Calculated properties

r²SCAN run on orthorhombic perovskite NaPaO3, helium interstitial (He_i) finished: difference in total cell magnetic moment (with minus without one interstitial He atom) = 0.00 Bohr magnetons
r²SCAN run on Ta3Si2 (I-42m, No. 121), helium interstitial (He_i) finished: difference in total cell magnetic moment (with minus without one interstitial He atom) = 0.00 Bohr magnetons
r²SCAN run on Sc2Zr3N6 (C2/m), interstitial He finished: difference in total cell magnetic moment (with minus without one interstitial He atom) = 0.00 Bohr magnetons
r²SCAN run on ZrCuP2 (P4/nmm, No. 129), helium interstitial (He_i) finished: difference in total cell magnetic moment (with minus without one interstitial He atom) = 0.00 Bohr magnetons
r²SCAN run on Lu2ReSi3 (P63/mmc, No. 194), helium interstitial (He_i) finished: difference in total cell magnetic moment (with minus without one interstitial He atom) = 0.00 Bohr magnetons
SCAN run on Sc2Al2S2F7 (I4/mmm, No. 139), helium interstitial (He_i) finished: difference in total cell magnetic moment (with minus without one interstitial He atom) = 0.00 Bohr magnetons
r²SCAN run on HfNb3O6 (R-3, No. 148), helium interstitial (He_i) finished: difference in total cell magnetic moment (with minus without one interstitial He atom) = 0.00 Bohr magnetons
r²SCAN run on Sc4MgRu6As6 (Im-3m, No. 229), helium interstitial (He_i) finished: difference in total cell magnetic moment (with minus without one interstitial He atom) = -0.04 Bohr magnetons
r²SCAN run on Sc2Ti3N6 (C2/m), interstitial He finished: difference in total cell magnetic moment (with minus without one interstitial He atom) = 0.00 Bohr magnetons
r²SCAN run on YNb3O6 (P6322, No. 182), helium interstitial (He_i) finished: difference in total cell magnetic moment (with minus without one interstitial He atom) = 0.00 Bohr magnetons
r²SCAN run on Ca2Zr5N8 (C2/m, No. 12), helium interstitial (He_i) finished: difference in total cell magnetic moment (with minus without one interstitial He atom) = 0.00 Bohr magnetons
r²SCAN run on FeNiP6 (C2/m, No. 12), helium interstitial (He_i) finished: difference in total cell magnetic moment (with minus without one interstitial He atom) = 0.00 Bohr magnetons
r²SCAN run on Sr2Ti6N9 (P-31m), interstitial He finished: difference in total cell magnetic moment (with minus without one interstitial He atom) = 0.00 Bohr magnetons
r²SCAN run on kappa-phase Hf9Mo4P, helium interstitial (He_i) finished: difference in total cell magnetic moment (with minus without one interstitial He atom) = 0.00 Bohr magnetons
r²SCAN run on Ni2GaSi3 (C2221), interstitial He finished: difference in total cell magnetic moment (with minus without one interstitial He atom) = 0.00 Bohr magnetons
r²SCAN run on Mg4Rh7As6 (Im-3m, No. 229), helium interstitial (He_i) finished: difference in total cell magnetic moment (with minus without one interstitial He atom) = 0.00 Bohr magnetons